Calculated properties

Zn$_2$PtMn (Pmmn) by r2SCAN → bulk modulus K 140 GPa
CdAg$_2$SiSe$_4$ (I$\bar{4}$2m) by r²SCAN+rVV10 → bulk modulus K 57 GPa
Nb$_3$GaN$_4$ (Pm$\bar{3}$m) by PBEsol → bulk modulus K 288 GPa
HfNb2C3 (P-3m1) by r2SCAN → bulk modulus K 289 GPa
InSb2Te (P-3m1) by r²SCAN+rVV10 → bulk modulus K 26 GPa
ScY$_3$O$_6$ (R$\bar{3}$) by r²SCAN+rVV10 → bulk modulus K 159 GPa
Be$_2$Ir$_2$Mg (P4/mbm) by r2SCAN → bulk modulus K 193 GPa
InCu$_4$Gd (F$\bar{4}$3m) by r2SCAN → bulk modulus K 114 GPa
Na2Ge(OH)6 (P-3) by r2SCAN → bulk modulus K 32 GPa
Sr$_4$As$_2$O (I4/mmm) by r²SCAN+rVV10 → bulk modulus K 53 GPa
Nd$_2$C$_3$N$_6$ (C2/m) by r²SCAN+rVV10 → bulk modulus K 102 GPa
KLaSiC$_4$N$_8$ (P2$_1$2$_1$2) by r²SCAN+rVV10 → bulk modulus K 47 GPa